Calculated properties

Q: What does LAK on r2SCAN geometries give for a Ga atom (bonded to 5 O at 1.86 to 2.08 Å) in amorphous oxide of Ga and Zn in the atomic ratio 1:1 (no defects, quench #4) (remark: such values missed their lab check; a learned potential made the glass)?
A: The ⁷¹Ga quadrupole coupling constant (C_Q) is 7.0 MHz.

Q: What does r2SCAN+rVV10 give for a top Hf atom (originally bonded to 4 O and 3 Cl) carrying 2 OiPr (the surface has 2 Cl fewer) on chlorinated (-111) facet of m-HfO2 carrying 9.2 Cl per square nanometre (1.31 nm² supercell) (remark: includes the strain of a crowded layer)?
A: The Bader atomic charge of Hf is 2.59 e, the total Bader charge of the ligands is -1.12 e, the outward displacement of the Hf atom is 2.53 Å, the shortest hafnium–surface bond length is 2.11 Å and the number of bonds still linking the Hf atom to the surface is 3.

Q: What does r2SCAN+rVV10 on rescaled rev-vdW-DF2 geometries give for subsurface interstitial F under the Ru/Si-terminated CsCl-type RuSi(110) surface (the most weakly bound atom of an adsorbed layer of 5.5 F atoms/nm² (4 per cell), with the others left on the surface, most stable site 2.15 to 4.3 Å deep) (remark: the same calculation in rev-vdW-DF2 missed its lab check on pure metals; a host atom moved far off its site; metastable, as a structure with a displaced host atom lies lower; reference state: metastable, as a structure with another adatom moved lies lower)?
A: The energy difference ΔE with respect to F at the surface adsorption site is 4.68 eV.

Task: estimate the DD-PBE0 on r2SCAN geometries result for Zn interstitial in carbon-doped oxide (SiCOH) with CH3:Si = 2:3 (0 charge state, average over supercells) (remark: not checked against measurements; the glass is a bond-switching model; a lower path may be missing).
Answer: migration barrier over 10 Å from the lowest-energy site 1.06 eV

Q: What does rev-vdW-DF2 give for PF2 adsorbed on the Al-terminated NiAl(100) surface (remark: an adsorbate has partly split)?
A: The smallest bond length between F of the adsorbate and Al of the surface is 1.77 Å, the smallest bond length between P of the adsorbate and Al of the surface is 2.60 Å and the d_F–P of the adsorbed species is 2.10 Å.

Task: estimate the ωB97M-V//r2SCAN+rVV10 result for the reaction Hf* + F* + H2(g) → HfH* + HF(g) at a top Hf atom (originally bonded to 6 F; already out on the surface, 6.3 Å from its lattice site) on fluorinated (-111) surface of monoclinic HfO2 with 18.3 F atoms per nm² (for a reconstructed variant of the surface, lateral cell area 1.31 nm²) (remark: not checked against measurements; the surface has many rebuilt forms, and lower ones may exist; the surface is metastable, as it has a lower form).
Answer: reaction energy of the ligand's uptake 2.30 eV

Q: What does HSE06 on r2SCAN geometries give for an O atom (bonded to 4 Zn; 2.71 Å from the defect) at an O vacancy with one H 2.4 Å away (charge -1; as H on metal; the missing O was bonded to 4 Zn; the metals nearest to the vacant site are Zn at 1.6 Å, Zn at 1.6 Å, Zn at 1.8 Å, Zn at 2.3 Å and Zn at 3.2 Å) in amorphous Ga-Zn oxide (Ga:Zn = 1:5) (remark: such values missed their lab check; a learned potential made the glass; the structure isn't a minimum in HSE06; it may ionize in a larger cell; metals trap two of the electrons, and in HSE06 such forms are almost never as stable as charge +1)?
A: The C_Q(¹⁷O) is 3.48 MHz.

Q: What does harmonic transition-state theory on rev-vdW-DF2 give for Al–Cl bond cleavage in adsorbed AlCpCl2 to AlCpCl* + Cl* on RhAl(110) with mixed Al/Rh termination (remark: this method missed its lab check on barriers; an adsorbate's ring lies on the surface, and has nearly left its metal)?
A: The log10 of the forward rate constant in s⁻¹ at 200 °C is 10.1, the log10 of the forward rate constant in s⁻¹ at 300 °C is 10.5, the log10 of the forward rate constant in s⁻¹ at 400 °C is 10.8 and the log10 of the reverse rate constant in s⁻¹ at 300 °C, per site at unit coverages is 9.6.

Q: What does r²SCAN give for an O atom (bonded to 2 In and 1 Ga; 2.99 Å from the defect) at an O vacancy (charge +2; the missing O was bonded to 3 In and 1 Ga; nearest metals Ga at 2.3 Å, In at 2.3 Å, In at 2.4 Å, In at 2.7 Å and Ga at 2.9 Å) in amorphous oxide of In and Ga in the atomic ratio 1:2 (remark: not checked against measurements; a learned potential made the glass; without the cell's charged background, about 0.2 eV higher per unit of positive charge; with the core hole its sign may differ)?
A: The O 1s XPS binding energy shift (initial-state approximation) referenced to the mean of all O sites in the defect-free film is -0.10 eV and the initial-state O 1s core-level binding energy shift relative to the same atom in the defect-free structure is -0.05 eV.

Task: estimate the HSE result for an adatom of Cl on the Se face on free-standing monolayer MoSSe (Janus 2H) (remark: not checked against measurements).
Answer: binding energy of the free neutral atom to the sheet (positive if bound) 0.68 eV

Task: estimate the GGA-PBEsol result for the B–N complex (BN–NB) in h-BN (experimental lattice constant, charge state 0, C1 symmetry (close to Cs)).
Answer: length of the shortest B–N bond at the defect center in a supercell of 96 lattice sites with single-k-point sampling 1.348 Å

Q: What does r²SCAN give for an In atom (bonded to 6 O; 3.11 Å from the defect) at interstitial H (charge -1; as a hydroxyl; nearest metals Zn at 2.4 Å, In at 2.5 Å, Zn at 2.7 Å, In at 2.8 Å and In at 3.0 Å) in amorphous In-Ga-Zn oxide (In:Ga:Zn = 4:1:1) (remark: such values missed their lab check, which had only other elements; a learned potential made the glass; it may ionize in a larger cell; metals trap two of the electrons, and in HSE06 such forms are almost never as stable as charge +1)?
A: The ¹¹⁵In quadrupolar coupling constant C_Q is -206 MHz and the η (EFG) is 0.03.

Task: estimate the HSE06 on r2SCAN+rVV10 geometries result for the polar Pca2₁ phase of ZrO2 with 6.25 cat.% Ba and 12.5 cat.% Nb (fully relaxed, one Zr26Nb4Ba2O64 SQS, uniform switching through the tetragonal P4_2/nmc structure).
Answer: calculated band gap (at the transition state) 4.21 eV

Task: estimate the r²SCAN result for the S–vacancy complex (SO–VO) in rutile GeO2 (ground-state configuration along the migration path) (remark: a rival form or path lies close; not checked against measurements).
Answer: relaxation volume in charge state +2 with the Fermi level at the valence band maximum 15.0 Å3 and relaxation volume in charge state +2 with the Fermi level at the conduction band minimum 31.5 Å3

Task: estimate the harmonic transition-state theory on r2SCAN+rVV10//rev-vdW-DF2 result for the SiH2Cl–Cl bond-breaking step SiH2Cl2* → SiH2Cl* + Cl* on Si-terminated t-WSi2(112) with 4.8 CH3 nm⁻² preadsorbed (supercell area of 1.24 nm²) (remark: the same calculation in rev-vdW-DF2 missed its lab check on clean surfaces' barriers; the surface itself rearranges; the layer rearranges into a higher form than its reference, and a lower one may exist; the barrier may be too high, as the path starts above the reactants' lowest state).
Answer: log10 of the reverse rate constant in s⁻¹ at 300 °C, per site at unit coverages 1.4

Task: estimate the optB88-vdW//rev-vdW-DF2 result for the reaction Zr(CH3O)(MeCp)2(CH3)* → Zr(CH3O)(MeCp)2(CH2)* + H* on Al-terminated D023-ZrAl3(110) (remark: the same calculation in rev-vdW-DF2 missed its lab check).
Answer: E_TS − E_IS, with the adsorbed reactant as initial state 0.72 eV and apparent activation energy relative to the gas-phase reactant -0.75 eV

Q: What does r2SCAN ΔSCF give for the nearest metal to an H on metal at an O vacancy holding two H (charge 0) in amorphous InGaZnO4 (cooled at 3 K/ps) (remark: not checked against measurements; a learned potential made the glass; some sites include a lasting rearrangement of the glass)?
A: The In 3d core-level shift (CLS) from the mean In 3d BE of the defect-free film, maximum across the 7 sites that are In is 0.48 eV and the 1σ spread of the In 3d core-level binding-energy shift over 7 sites where that atom is In is 0.31 eV.

Task: estimate the ωB97M-V/SMD//B3LYP-D4 with 12 explicit outer waters plus a DLPNO-CCSD(T) correction found without them result for the ligand substitution [Ir(H2O)6]³⁺ + SO4²⁻ → [Ir(SO4)(H2O)5]⁺ + H2O in water (ligand, in any protonation state: sulfate) (remark: the same calculation in ωB97M-V/SMD missed its lab check; the method's mean absolute error on like measurements is 2.3 log units).
Answer: log₁₀ K_bind (25 °C) 7.1

Q: What does rev-vdW-DF2 give for the dissociation of adsorbed N2H4 into NH2NH* and H* on Ir(111) bearing 1.9 hexafluoroacetylacetonate per nm² (1.61 nm² cell, hfac: hexafluoroacetylacetonate) (remark: not checked against measurements)?
A: The Δ_rE for separately adsorbed species is 0.09 eV.

Task: estimate the r2SCAN+rVV10 result for the reaction O-WCl4* + N2H4 → O-WCl3(NHNH2)* + HCl (co-reactant's ligand exchange; following O-H* + WCl5 → O-WCl4* + HCl; the grafted W is bonded to one O and one OH of the surface) on α-cristobalite SiO2(101) terminated by 4.9 non-geminal single silanol groups per nm² (1.63 nm² supercell) (remark: not checked against measurements).
Answer: binding energy before reaction (negative if bound) -1.81 eV and reaction energy at the most stable site found, from separated reactants to separated products -0.44 eV

Task: estimate the r2SCAN with HSE06 band edges result for a Zn dopant on a Ga site (ZnGa) in Ga7AlAs8 (gallium aluminum arsenide) in F-43m (ordered alloy, 24g site, 4 As neighbours at a mean 2.46 Å) (remark: this method missed its lab check).
Answer: highest stable charge q 0.00 e and minimum stable charge state -1 e

Task: estimate the r²SCAN result for a Fe dopant on a Si site (FeSi) in sinoite (Si2N2O) (spin state with total moment 3 μB for defect charge +1 and 4 μB for defect charge 0) (remark: the spin is unsure; this method missed its lab check).
Answer: (+/0) donor level above the valence band 0.13 eV and (+/0) donor level below the conduction band 5.50 eV

Task: estimate the r2SCAN+rVV10//rev-vdW-DF2 result for the reaction cyclo[CH(SiI2)CHCHCHCH]* → (Cp)* + SiI2* on Si/Ti-terminated Ti5Si3(0001) (remark: the same calculation in rev-vdW-DF2 missed its lab check; the surface itself rearranges; run without spin, with rev-vdW-DF2's change with spin added; the program warned about an electronic state).
Answer: E_TS − E_IS, with the adsorbed reactant as initial state 1.01 eV

Task: estimate the r2SCAN+rVV10 result for a rearranged form of bare β-Si3N4(0001), after replacing 2 N by 3 O at 4.0 places per nm² (1.50 nm² cell) (remark: a rebuilt layer, which a real surface needn't reach).
Answer: LUMO level of the upper half of the slab relative to vacuum -2.70 eV

Task: estimate the r2SCAN on HSE06 geometries result for the F–Li complex (FO–LiGa) in β-Ga2O3 in C2/m (charge +1, spin 1, on the Ga site with 4 O at a mean 1.84 Å and the O site with 3 Ga at a mean 1.91 Å, about Cs symmetry, nucleus: Ga with 4 O at 1.83 to 1.86 Å, 3.31 Å from the atom with the most spin, mean of 2 alike) (remark: the isotropic part lacks core polarization; in a test radical the isotropic part was over 25% off the all-electron value).
Answer: isotropic hf interaction constant a of ⁶⁹Ga -11.8 MHz and b(⁶⁹Ga) (axial hf term, A∥ = a + 2b) 0.33 MHz

Q: What does ωB97M-V/C-PCM//B3LYP-D4 give for water attack on cluster-modeled Sc2O3 (ScCl2(H2O)-OSc(OH)2(H2O)) with Sc-O bond rupture in aqueous solution (extra explicit H2O: 3, medium: pure water, reaction: hydrolysis) (remark: this method missed its lab check; the metal has fewer neighbors than in many solids, so may react far more easily than its film; the metal may hold too few waters; ωB97M-V's barriers on metals are below measured ones; forms with a further bridge, which can be much lower, were left out)?
A: The ΔG‡(25 °C, largest rise from reactants or any earlier minimum) is 64.9 kJ/mol and the log10 of the reaction rate per bond in 1/s from the Eyring equation for pure water at 25 °C is 1.4.

Task: estimate the HISS result for an O vacancy with added N near the interface of amorphous HfO2 on amorphous SiO2 (5.5 Å into the amorphous HfO2 from interface 1) (remark: one site in one model; a lower structure may be missing; not checked against measurements).
Answer: energy gain on capture of a free N atom (positive if bound), Fermi level at the centre of the a-HfO2 gap 3.15 eV

Q: What does RPBE on r2SCAN+rVV10 geometries give for a single Cs atom on free-standing graphene with a divacancy, 4 rim atoms replaced by N and O in turn (remark: the same calculation in r2SCAN+rVV10 missed its lab check)?
A: The E_b at the lowest-energy site, relative to the free atom (positive = bound) is 1.89 eV, the E_TS − E_free atom for penetration through the sheet is 4.02 eV, the energy of the lowest-energy site referenced to the adatom on the pristine sheet is -0.79 eV and the energy relative to an adatom on the pristine sheet at the transition state for passing through is 5.12 eV.

Q: What does r2SCAN+rVV10 give for a C atom (in C2H5S; bonded to 2 H, C and S) of reacted EtSH (split into C2H5S (on Si) and H (on C)) on 4H-SiC slab with a bare (11-20) face (surface coverage 0.93 nm⁻²) (remark: other products may be lower)?
A: The smallest bonded C–H distance is 1.09 Å, the largest bond length d(C–H) is 1.10 Å, the C-C bond distance is 1.52 Å, the C-S bond distance is 1.83 Å and the Δz above the uppermost heavy atom of the adsorbate-free surface is 2.3 Å.

Q: What does rev-vdW-DF2//r2SCAN+rVV10 give for the etch reaction LiF(s) + Hacnac(g) → Li(acnac)(g) + HF(g) (acnac = 4-iminopent-2-en-2-olate) of bulk LiF crystal in Fm-3m (remark: only r2SCAN+rVV10 has a lab check's verdict)?
A: The net reaction energy per atom removed is 2.50 eV.

Q: What does HSE give for a Co dopant on a Ga site (CoGa) in GaAl3P4 (gallium aluminum phosphide) in P-43m (chemically ordered alloy) (remark: this method missed its lab check on levels)?
A: The photoluminescence linewidth at 300 K for recombination of a conduction-band electron with the defect in charge state 0 is 0.26 eV.

Q: What does DD-PBE0 on HSE06 geometries give for a Pt dopant on an Al site (PtAl) in AlN (aluminum nitride) (charge +1, spin 1, about C3v symmetry, nucleus: Al with 4 N at 1.87 to 1.91 Å, 2.99 Å from the atom with the most spin, mean of 3 alike) (remark: the sign means little, as η is near 1)?
A: The quadrupole coupling constant C_Q(²⁷Al) is -4.70 MHz.